With r2SCAN + spin-orbit coupling, we obtain for HfNb3Co8 (P3m1) an orbital moments (spins along a, Hf) of -0.026 μB.
With r2SCAN with HSE06 band edges, we obtain for molybdenum replacing vanadium (Mo_V) in Mg2V2O7 (P-1) (Wyckoff position 2i (0.46, 0.15, 0.36), at the chemical potential limit that most favours the defect) (remark: further charges may be stable) a formation energy with Fermi level in mid gap of -0.55 eV.
Calculations on the Ni(111)–monolayer BiOI interface with r2SCAN+rVV10 with HSE06 band edges (remark: this method failed a lab check: a barrier's change between two contacts, against spectra) yield an electron barrier of -0.659 eV.
With r2SCAN, we obtain for HfZrAu4 (P4/mmm) a quadrupole coupling size (Zr) of 1.14 MHz and a highest NQR line (Zr) of 0.342 MHz.
Calculations on Zr4Mn3Rh (Pmmm) with r2SCAN + spin-orbit coupling yield an orbital moments (spins along c, Rh) of 0.020 μB and an orbital moments (spins along b, Rh) of 0.019 μB.
Calculations on the 193Ir Mössbauer resonance in SrIrPtGa2 (P4/nmm) with r2SCAN yield a quadrupole splitting (Ir) of -1.98 mm/s, a field gradient Vzz (Ir) of -12.9 ×10²¹ V/m² and a field gradient's asymmetry (Ir) of 0.00.
Calculations on YMnFeP2 (I-4m2) with r2SCAN + spin-orbit coupling yield an orbital moments (spins along [110], Mn) of 0.023 μB, an orbital moments (spins along [110], Fe) of 0.049 μB, an orbital moments (spins along c, Mn) of 0.020 μB and an orbital moments (spins along c, Fe) of 0.046 μB.
Calculations on In5S5Br (Pmn21) with r2SCAN + spin-orbit coupling yield a undoped Seebeck coefficient (600 K) of -223 μV/K.
With r2SCAN, we obtain for TiV2Ir (P42/mmc) a field gradient's asymmetry (V) of 0.34.
With r2SCAN with HSE06 band edges, we obtain for tungsten replacing antimony (WSb) in Li3SbO4 (P2/c) a transition level above valence band (+1/0) of 4.07 eV, a transition level below conduction band (+1/0) of 1.08 eV and a transition level below conduction band (0/-1) of 0.63 eV.
Calculations on interstitial H in Cu2MgGeTe4 (I-42m) with HSE06 yield a transition level above valence band (+1/-1) of 0.49 eV and a transition level below conduction band (+1/-1) of 0.39 eV.
With r2SCAN with HSE06 band edges, we obtain for cobalt replacing magnesium (CoMg) in MgSn2O3 (Pnma) a transition level below conduction band (0/-1) of 0.10 eV.
With r2SCAN, we obtain for RuAuZn2 (P4/mmm) a field gradient Vzz (Au) of -22.6 ×10²¹ V/m² and a field gradient's asymmetry (Au) of 0.00.
Calculations on Cu3AsO4 (I-42m) with HSE06 + spin-orbit coupling yield a undoped Seebeck coefficient with scattering by density of states (300 K) of -625 μV/K, a undoped Seebeck coefficient with scattering by density of states (600 K) of -282 μV/K and a undoped Seebeck coefficient with scattering by density of states (900 K) of -180 μV/K.
With r2SCAN+U, we obtain for CsVOF3 (Pbam) (at 300 kelvin) a median lifetime (heat carriers along the best direction) of 0.79 ps.
With r2SCAN, we obtain for TaRuRhIn (F-43m) a bulk over shear modulus of 4.62.
With r2SCAN + spin-orbit coupling, we obtain for ScSbTe3 (Pnma) (remark: The undoped crystal's own electrons and holes change the coefficient by 10 μV/K or more up to 10¹⁸ per cm³ at 600 K and up to 10¹⁹ at 900 K, and the second set's often at heavier doping and lower temperature too. Those values hang on the gap, and on giving electrons and holes the same relaxation time. r2SCAN usually makes a gap too narrow. HSE06 gives these bands a gap of 0.95 eV) a undoped conductivity over relaxation time (c, 300 K) of 1.6e-06 ×10¹⁸ per Ω m s.
With r2SCAN+rVV10, we obtain for C14H12Br2HgN2O4 (C2/c) a field gradient Vzz (Hg) of -27.1 ×10²¹ V/m² and a field gradient's asymmetry (Hg) of 0.54.
Calculations on Se2S (P1) (at 300 K) with r2SCAN+rVV10 yield a frequency below which heat is carried in 100 nm grains (50%) of 32 cm-1 and a frequency below which heat is carried in 100 nm grains (90%) of 123 cm-1.
With r2SCAN, we obtain for Ti6AuGa5 (Immm) a field gradient Vzz (Au) of -24.0 ×10²¹ V/m², a field gradient's asymmetry (Au) of 0.09, a quadrupole coupling size (Au) of 318 MHz and a highest NQR line (Au) of 159 MHz.
With r2SCAN+U, we obtain for Ce6NbO12 (R-3) a band centre from the Fermi level (filled shells, Ce 4f) of -0.74 eV.
Calculations on a cadmium self-interstitial (Cd_i) in MgCd4S5 (R3m) (under the most favorable growth conditions for the defect) with r2SCAN+rVV10 with HSE06 band edges (remark: further charges may be stable) yield a formation energy with Fermi level in mid gap of 0.61 eV.
Calculations on Ni2VGe (P4/mmm) with r2SCAN + spin-orbit coupling yield an orbital moments (spins along c, V) of 0.007 μB and an orbital moments (spins along a, V) of 0.004 μB.
With r2SCAN, we obtain for CaAu(SeO3)2 (C2/c) a quadrupole coupling size (Au) of 264 MHz and a highest NQR line (Au) of 138 MHz.
Calculations on Ni3Cu2 (R-3m) with r2SCAN + spin-orbit coupling yield a magnetic anisotropy constant of -0.68 MJ/m³ and a magnetic anisotropy energy of -0.077 meV per magnetic atom.
Calculations on ZrFe5Al7 (Imm2) with r2SCAN + spin-orbit coupling yield an orbital moments (spins along c, Zr) of -0.015 μB and an orbital moments (spins along b, Zr) of -0.016 μB.
Calculations on Si on V's site in β-AgVO3 (Cm) (site 2a at 0.87 0 0.3, in equilibrium with the phases into which the crystal would decompose) with r2SCAN with HSE06 band edges yield a formation energy with Fermi level at valence band top (charge 0) of 2.54 eV and a formation energy with Fermi level at valence band top (charge -1) of 3.35 eV.
With r2SCAN, we obtain for TiNiIrPt (Pmmm) a field gradient Vzz (Pt) of 14.4 ×10²¹ V/m² and a field gradient's asymmetry (Pt) of 0.05.
With GW (G0W0 from r2SCAN), we obtain for DyCuS2 (Pnma) (remark: 4f levels left out) a calculated band gap of 2.8 eV.
Calculations on lead replacing bismuth (PbBi) in Bi2PdZrO6 (C2) (under the most favorable growth conditions for the defect) with r2SCAN with HSE06 band edges (remark: further charges may be stable) yield a formation energy with Fermi level in mid gap of -0.06 eV.
Calculations on Ca2IrZn3 (P63/mmc) with r2SCAN yield a field gradient Vzz (Ir) of -16.9 ×10²¹ V/m² and a field gradient's asymmetry (Ir) of 0.00.
With r2SCAN+rVV10, we obtain for 4H SiC(0001)A covered by orthorhombic BaPd(010) (remark: this method failed a lab check: work of separation) a work of separation of 1.75 J/m².